## gaseous NO3, name: the neutral radical of the nitrato ligand
ωB97X-D3(BJ) results
minimum N-O bond length: 1.189 Å
maximum bond length d_max(N–O): 1.249 Å